HSE06 gives the MoV (110) surface (space group Fd-3m, No. 227) (t_film = 8.6 Å) (remark: doubtful: it includes the strain energy of another functional's geometry) a surface energy of 3.0 J m-2. HSE06 predicts that the GaTi3O (110) surface (space group Cmcm, No. 63) (t_film = 11.8 Å) (remark: doubtful: it includes the strain energy of another functional's geometry) has a surface energy of 2.1 J m-2. r2SCAN+D3(BJ) gives In substituting for Ge in GeS2 (space group P42/nmc) (1 in 18) an a of 3.485 Å, a c-axis lattice parameter of 11.08 Å, an average nearest-neighbor distance at the 4-coordinate dopant site of 2.446 Å and a per-atom volume change ΔV/V0 of 1.210 %. MS-PBEl gives a neutral Fe-on-Ir antisite in Hf2FeIr (space group P4/mmm) (32-atom cell, from the pure elements) (remark: doubtful: it includes the strain energy of another functional's geometry) a formation energy E_f of 1.3 eV. r2SCAN gives K2Mg2AsBi (space group P4mm, No. 99) a mean atomic volume of 30 Å^3/atom. SevenNet-0 (machine-learned potential) gives the Ir2La3Ca2 (110) surface (space group C2/m, No. 12) (t_film = 7.5 Å) a surface energy of 0.6 J m-2. HSE06 gives the Sc2Se (100) surface (space group Pnma, No. 62) (t_film = 10.8 Å) a N(E) within ~0.2 eV of EF of 0.618 states/eV per atom. r2SCAN predicts that SnVO4 (space group Cmmm, No. 65) has a G_VRH of 117.0 GPa, a polycrystalline Young's modulus (Hill) of 300.9 GPa, a maximum local spin moment of 0.884 Bohr magnetons, a VRH Poisson's ratio of 0.286, a polycrystalline longitudinal sound velocity of 8.121 km/s and a polycrystalline transverse sound velocity of 4.445 km/s.